compound, system, theory, remark, harmonic O–H stretch wavenumber [cm⁻¹], O–H bond length [Å], Bader net charge on hydrogen [e]
interstitial H in amorphous In-Sb oxide (In:Sb = 5:1), "charge +1, as a hydroxyl whose O is bonded to In at 2.07 Å, In at 2.15 Å, with the next O 1.68 Å from H", r²SCAN, a learned potential made the glass; this method's wavenumbers just missed their lab check, 3117, 0.994, 0.63
interstitial H in amorphous In-Hf-Zn oxide (In:Hf:Zn = 3:1:2), "charge +1, as a hydroxyl whose O is bonded to In at 2.10 Å, In at 2.14 Å, with the next O 1.58 Å from H", r²SCAN, a learned potential made the glass; this method's wavenumbers just missed their lab check, 2745, 1.014, 0.62
extra H atom placed interstitially in amorphous In-Ga-Sn-Zn oxide with In:Ga:Sn:Zn = 2:1:1:2, "charge +1, as a hydroxyl whose O is bonded to Zn at 2.10 Å, In at 2.15 Å, In at 2.22 Å, with the next O 1.95 Å from H", r²SCAN, a learned potential made the glass; this method's wavenumbers just missed their lab check, 3431, 0.982, 0.63
hydrogen interstitial (H_i) in a-In-Sn-Zn-O with In:Sn:Zn = 4:1:1, "charge +1, as a hydroxyl whose O is bonded to Sn at 2.14 Å, In at 2.19 Å, In at 2.56 Å, with the next O 2.01 Å from H", r²SCAN, a learned potential made the glass; this method's wavenumbers just missed their lab check, 3442, 0.982, 0.61
hydrogen interstitial (H_i) in a-Al-Sn-Zn-O with Al:Sn:Zn = 1:2:4, "charge +1, as a hydroxyl whose O is bonded to Zn at 2.02 Å, Zn at 2.06 Å, Sn at 2.39 Å, with the next O 1.75 Å from H", r²SCAN, a learned potential made the glass; this method's wavenumbers just missed their lab check, 3230, 0.990, 0.61
H interstitial in an amorphous In-Zn mixed oxide (In:Zn = 5:1 by moles of metal), "charge -1, as a hydroxyl whose O is bonded to Zn at 2.09 Å, In at 2.19 Å, In at 2.28 Å, with the next O 1.62 Å from H", r²SCAN, a learned potential made the glass; this method's wavenumbers just missed their lab check, 2731, 1.016, 0.63
hydrogen interstitial (H_i) in a-In-Sn-Zn-O with In:Sn:Zn = 1:1:1, "charge +1, as a hydroxyl whose O is bonded to Zn at 1.92 Å, Zn at 2.09 Å, In at 2.32 Å, with the next O 1.8 Å from H", r²SCAN, a learned potential made the glass; this method's wavenumbers just missed their lab check, 3351, 0.984, 0.61
interstitial H in amorphous In-W oxide (In:W = 5:1), "charge +1, as a hydroxyl whose O is bonded to In at 2.20 Å, In at 2.22 Å, In at 2.48 Å, with the next O 1.89 Å from H", r²SCAN, a learned potential made the glass; this method's wavenumbers just missed their lab check, 3493, 0.979, 0.61